Computed values

We ran r2SCAN on Mg-doped tetragonal (P42/nmc) HfO2 with Mg on 9.38% of cation sites and compensating vacancies on 4.69% of O sites (σ = 0, single SQS configuration, Hf29Mg3O61) (remark: not checked against measurements; the tetragonal cell is distorted, and is tetragonal only on average; nearer to cubic than to tetragonal) and found that its calculated Eg (counting any defect levels) is 4.81 eV. We ran r2SCAN on r2SCAN+rVV10 geometries on an Sc_Al–O_N complex at the 180° domain wall lying in the (10-10) plane of wurtzite AlN (zigzag 180° wall of IDB* type, supercell charge +1, defect coordinates (0.333, 0.667, 0), (0.333, 0.667, -0.5) in the cell of the non-polar parent, A = 93 Å² per defect) (remark: not checked against measurements; uncorrected for its images' field, which can attract the wall) and found that its energy of attraction between the defect and the domain wall (negative if they repel) is 0.050 eV and its magnitude of the defect energy difference between the two domains is 0.291 eV.